DFT results

compound & space group & case & theory & remark & result & experiment \\
\hline
CoAl & P3m1 & - & DFT (PBE) & - & net spin moment 0.58 Bohr magnetons per atom & - \\
2H-WSe₂ & - & - & rev-vdW-DF2 & - & calculated lowest direct band-gap energy E_dir 1.516 eV & smallest direct gap = 1.73 eV (2H) \\
Hf₂Ti₆CN₃ & #12 & uniaxial strain ∥ [100]: -3% & DFT (r2SCAN) & - & lattice parameter a 9.834 Å; unit cell dimension b 6.246 Å; c-axis length 5.145 Å; mass per unit volume 7.343 g/cm^3; mean nearest-neighbour distance 2.106 Å; d_min(Ti–first shell) 2.085 Å & - \\
Sc₂Se₂Te & - & 2D form, biaxial in-plane strain ε = +3.6% & DFT (PBEsol) & - & mean nearest-neighbour distance 2.709 Å; thickness t measured between outermost atomic centres 6.189 Å; d_min(Se–first shell) 2.627 Å; distance from Se to its farthest first-shell neighbor 2.627 Å & - \\
tetragonal zircon BiVO₄ & - & uniaxial strain ∥ [110]: +2.4% & GLLB-SC & - & CBM effective mass 1.59 m₀ & - \\
CoAuCu & #156 & at p = 10 GPa & rSCAN & - & net spin moment 0.00 Bohr magnetons per atom & - \\
Rb₄HCl₃ & #123 & - & DFT (r2SCAN) & - & CBM effective mass 0.52 m₀ & - \\
MnCoAgSn & F-43m & - & DFT (PBEsol) & - & DOS within ~0.2 eV of E_F 0.788 states/eV per atom; average Fermi velocity 3.799 10⁵ m/s; spin polarization near the Fermi level -38.67 %; highest spin moment of any atom 3.467 μ_B & - \\
TiSnS₂Se₂ & #12 & uniaxial strain ∥ [010]: +3% & PBE+D3(BJ) & - & distance from S to its farthest first-shell neighbor 2.618 Å; average strain perpendicular to the loading direction -1.037 % & - \\
Al₃PAs₂ & #44 & - & DFT (PBE) & - & total (electronic + ionic) dielectric constant 11.2 & - \\
B₂NP & #160 & -2.4% equibiaxial strain in (0001), other strain components zero & DFT (LDA) & without LO-TO splitting & highest optical phonon frequency at Γ 1031 cm-1 & - \\
AgBiCl₄ & - & 2D form & PBE+D3 & - & electron affinity χ 4.50 eV & - \\
ordered Ga₀.₅Al₀.₅N & #6 & +1.5% equibiaxial strain in (100), other strain components zero & PET-OMat-S+D3(BJ) (machine-learned potential) & - & strain energy 7.229 meV/atom; average in-plane normal stress (+ tensile, − compressive) 8.407 GPa & - \\
RuCoSi₂ & #4 & - & DFT (PBE) & - & net spin moment 0.17 Bohr magnetons per atom & - \\
YBiCr₂O₆ & #146 & +3.6% isotropic strain within the (0001) plane & DFT (PBE) & - & net spin moment 0.60 Bohr magnetons per atom & - \\
ZrTiSe4 & - & sheet, -0.8% biaxial strain in its plane & DFT (PBE) & - & work function φ 5.33 eV & - \\